With r2SCAN+U, we obtain for Ti2SnTaO8 (titanium tin tantalum oxide) (Cmmm) a Curie Weiss temperature of 107 K.
Calculations on monoclinic ferric arsenate (P21/c) with r2SCAN+U yield a Curie Weiss temperature of -168 K.
Calculations on NiSn(BO3)2 (R-3) with r2SCAN+U yield a Curie Weiss temperature of 1.9 K.
With r²SCAN, we obtain for intermetallic Ir2VIn (P4/mmm) (remark: With all its spins parallel, the crystal lies 2.3 meV per spin above this order in r2SCAN, which is far more than in the model. So its spins don't follow the model, and none of these values can be relied on) a Curie Weiss temperature of 294 K.